Simulation summary

Formula & Case & Theory & Result \\
\hline
gaseous NFBr2⁺ & doublet, cation of: dibromofluoroamine & ωB97X-D3(BJ) & N Hirshfeld charge 0.09 e; F Hirshfeld charge 0.09 e; Hirshfeld charge q(Br) per atom 0.41 e; Hirshfeld spin on N 0.53; Hirshfeld spin on F 0.10; Hirshfeld spin population on each Br atom 0.19 \\
gaseous ClNO⁻ & doublet, in loosely held pieces, anion of: nitrosyl chloride & ωB97X-D3(BJ) & N Hirshfeld charge -0.04 e; O Hirshfeld charge -0.10 e; Cl Hirshfeld charge -0.86 e; Hirshfeld spin on N 0.65; Hirshfeld spin on O 0.35; Hirshfeld spin on Cl 0.00 \\
gaseous NH3⁺ & doublet, cation of: ammonia & ωB97X-D3(BJ) & N Hirshfeld charge 0.22 e; Hirshfeld charge q(H) per atom 0.26 e; Hirshfeld spin on N 0.90; Hirshfeld spin population on each H atom 0.04 \\
gaseous NClBr2⁺ & doublet, cation of: dibromochloroamine & ωB97X-D3(BJ) & N Hirshfeld charge 0.00 e; Cl Hirshfeld charge 0.28 e; Hirshfeld charge q(Br) per atom 0.36 e; Hirshfeld spin on N 0.50; Hirshfeld spin on Cl 0.18; Hirshfeld spin population on each Br atom 0.16 \\
gaseous NF⁺ & doublet, cation of: nitrogen monofluoride & ωB97X-D3(BJ) & N Hirshfeld charge 0.60 e; F Hirshfeld charge 0.40 e; Hirshfeld spin on N 0.81; Hirshfeld spin on F 0.19 \\
gaseous NCl2⁻ & triplet, in loosely held pieces, anion of: nitrogen dichloride & ωB97X-D3(BJ) & N Hirshfeld charge -0.23 e; min. signed Hirshfeld charge on one Cl atom -0.87 e; maximum Hirshfeld atomic charge q$_{max}$(Cl) 0.10 e; Hirshfeld spin on N 1.50; lowest Hirshfeld spin population on a single Cl atom 0.01; max. Hirshfeld spin on any one Cl atom 0.49 \\
gaseous NMe & name: methylnitrogen & ωB97X-D3(BJ) & N Hirshfeld charge -0.12 e; total Hirshfeld charge of the methyl group 0.12 e; Hirshfeld spin on N 1.69; Hirshfeld spin population ρ$_{s}$(CH₃) 0.31 \\
gaseous HNO⁻ & doublet, anion of: nitroxyl & ωB97X-D3(BJ) & N Hirshfeld charge -0.48 e; O Hirshfeld charge -0.51 e; H Hirshfeld charge -0.01 e; Hirshfeld spin on N 0.55; Hirshfeld spin on O 0.42; Hirshfeld spin on H 0.03 \\
gaseous ClNO & name: nitrosyl chloride & ωB97X-D3(BJ) & N Hirshfeld charge 0.15 e; O Hirshfeld charge 0.02 e; Cl Hirshfeld charge -0.17 e \\
gaseous H2NO⁻ & singlet, anion of: aminoxyl radical & ωB97X-D3(BJ) & N Hirshfeld charge -0.38 e; O Hirshfeld charge -0.69 e; Hirshfeld charge q(H) per atom 0.04 e \\
gaseous NF2Br & name: bromodifluoroamine & ωB97X-D3(BJ) & N Hirshfeld charge 0.06 e; Hirshfeld charge q(F) per atom -0.05 e; Br Hirshfeld charge 0.05 e \\
gaseous NF2 & name: nitrogen difluoride & ωB97X-D3(BJ) & N Hirshfeld charge 0.07 e; Hirshfeld charge q(F) per atom -0.04 e; Hirshfeld spin on N 0.76; Hirshfeld spin population on each F atom 0.12 \\
gaseous NO⁻ & triplet, anion of: nitric oxide & ωB97X-D3(BJ) & N Hirshfeld charge -0.56 e; O Hirshfeld charge -0.44 e; Hirshfeld spin on N 1.33; Hirshfeld spin on O 0.67 \\
gaseous NH2Br & name: bromoamine & ωB97X-D3(BJ) & N Hirshfeld charge -0.24 e; Hirshfeld charge q(H) per atom 0.13 e; Br Hirshfeld charge -0.02 e \\
gaseous NI3⁻ & doublet, anion of: nitrogen triiodide & ωB97X-D3(BJ) & N Hirshfeld charge -0.25 e; min. signed Hirshfeld charge on one I atom -0.26 e; maximum Hirshfeld atomic charge q$_{max}$(I) -0.24 e; Hirshfeld spin on N 0.30; lowest Hirshfeld spin population on a single I atom 0.22; max. Hirshfeld spin on any one I atom 0.25 \\
gaseous NHBr2⁺ & doublet, cation of: dibromoamine & ωB97X-D3(BJ) & N Hirshfeld charge -0.01 e; H Hirshfeld charge 0.22 e; Hirshfeld charge q(Br) per atom 0.40 e; Hirshfeld spin on N 0.50; Hirshfeld spin on H 0.02; Hirshfeld spin population on each Br atom 0.24 \\
gaseous NFCl2 & name: dichlorofluoroamine & ωB97X-D3(BJ) & N Hirshfeld charge 0.01 e; F Hirshfeld charge -0.06 e; Hirshfeld charge q(Cl) per atom 0.03 e \\
gaseous BrNO⁺ & doublet, cation of: nitrosyl bromide & ωB97X-D3(BJ) & N Hirshfeld charge 0.41 e; O Hirshfeld charge 0.32 e; Br Hirshfeld charge 0.26 e; Hirshfeld spin on N -0.01; Hirshfeld spin on O -0.02; Hirshfeld spin on Br 1.03 \\
gaseous NFCl2⁺ & doublet, cation of: dichlorofluoroamine & ωB97X-D3(BJ) & N Hirshfeld charge 0.16 e; F Hirshfeld charge 0.10 e; Hirshfeld charge q(Cl) per atom 0.37 e; Hirshfeld spin on N 0.51; Hirshfeld spin on F 0.10; Hirshfeld spin population on each Cl atom 0.20 \\
gaseous NF3⁻ & doublet, much stretched, anion of: nitrogen trifluoride & ωB97X-D3(BJ) & N Hirshfeld charge -0.04 e; min. signed Hirshfeld charge on one F atom -0.70 e; maximum Hirshfeld atomic charge q$_{max}$(F) -0.13 e; Hirshfeld spin on N 0.68; lowest Hirshfeld spin population on a single F atom 0.07; max. Hirshfeld spin on any one F atom 0.18 \\
gaseous HNO3⁻ & doublet, much stretched, anion of: nitric acid & ωB97X-D3(BJ) & N Hirshfeld charge 0.05 e; Hirshfeld spin on N 0.29 \\